compound & space group & system & functional & shear modulus [GPa] & Young's modulus [GPa] & measured \\
\hline
CuTe2Cl & Pcca & - & r²SCAN+rVV10 & 13 & 33 & - \\
ordered K0.5Na0.5TaO3 & I4/mmm, no. 139 & - & r2SCAN & 127 & 317 & - \\
boron oxide (B2O3) & Cmcm, no. 63 & - & r²SCAN+rVV10 & 47 & 112 & B2O3 (amorphous): shear modulus = 6.8 GPa (glass, listed for glass transition range), Young's modulus = 17.4 GPa (293 K) \\
TiNb & Pm-3m, no. 221 & - & PBE & 7 & 22 & Ti0.5Nb0.5 (alloy, β, Im-3m): Young's modulus = 85 GPa (polycrystal, annealed 800 C, water quenched) \\
AlSnO2N & Cc & - & PBE & 91.8 & 235 & - \\
ScZrF6 & Fm-3m, no. 225 & - & PBE & 31 & 83 & - \\
LaAlSi2 & P-3m1, no. 164 & - & r2SCAN & 41 & 105 & - \\
NbAu5Ga2 & Pmc21 & no spin & r2SCAN & 29 & 80 & - \\
Rb3AgAu2Bi2 & C2/m, no. 12 & - & r²SCAN+rVV10 & 10 & 25 & - \\
GdBi3O4Cl4 & Pmm2, no. 25 & - & r²SCAN+rVV10 & 36 & 89 & - \\
ThIrAl & P-62m, no. 189 & - & r2SCAN & 52 & 137 & - \\
sodium tetrafluoroaluminate (NaAlF4) & Cmcm, no. 63 & - & r2SCAN & 44.7 & 112 & - \\
lithium metatitanate (Li2TiO3) & Imm2, no. 44 & - & r2SCAN & 87.5 & 210 & - \\
ordered Hf0.5Ti0.5Co3BeB & P6/mmm, no. 191 & spin-paired calculation & r2SCAN & 120 & 304 & - \\
CsCu2AuTe2 & C2/m & - & r²SCAN+rVV10 & 16.1 & 42.1 & - \\
KIn(SO4)2 & R-3, no. 148 & - & r2SCAN & 22.5 & 52 & - \\